## (0001) face of ruthenium with 25% of its hcp hollows filled by oxygen in a 2×2 superstructure, surface Ru atom (bonded to H and 9 Ru; 1.2 Å below the adsorbate-free surface's top heavy atom) beside reacted SiH2(NMe2)2 (split into C4H12N2Si (on O and Ru) and 2 × H (on Ru)), surface concentration Γ = 0.99 nm⁻²
r²SCAN on r²SCAN+rVV10 geometries results
remark: other products may be lower
Bader effective charge of ruthenium in the ground state: 0.04 e
final-state Bader charge of Ru, including the core-hole charge: -0.26 e